DFT results

half-Heusler TiPtGe, biaxial ε_∥ = +1.6%, (001) plane; r2SCAN; strain energy per atom 5.300 meV per atom; mean in-plane stress σ_∥ (positive = tensile) 3.110 GPa
stannite Cu₂HgSiTe₄ in No. 121, biaxial ε_∥ = +3%, (110) plane; PBEsol; strain energy per atom 14.38 meV per atom; mean in-plane stress σ_∥ (positive = tensile) 2.781 GPa